Computed values

Within PW91, a (11-20) slab of MgZnNF in P-6m2 (3.5 Å film) is found to have an ionization energy of 5.25 eV.
Within DFT (PBE), Nb(Cr) (site 3 of 3) in TiCr₃Al₂C₂ in P3m1 (16.7% Nb) is found to have a density of states within about 0.4 eV of the Fermi level of 0.674 states/eV per atom.